First-principles data

| Compound | Case | Theory | Remark | ΔE_vac relative to the adsorbate-free surface [eV] |
|---|---|---|---|---|
| SiO2 (amorphous, Si-CH3 coverage 4.1 nm⁻²) | intact adsorbed HfI4, θ = 0.69 nm⁻² | r2SCAN on r2SCAN+rVV10 geometries | one small patch, and a learned potential made the glass; at best metastable, as a reacted form is lower | 1.13 |
| OH/H-terminated Si(100)-(2×1) (one of each per dimer, all OH on the same side of the dimer row) | reacted Zr(NMe2)4 (turned into C8H25N4Zr (with H from the slab, on O)), θ = 0.85 nm⁻² | r2SCAN on r2SCAN+rVV10 geometries | other products may be lower | -0.58 |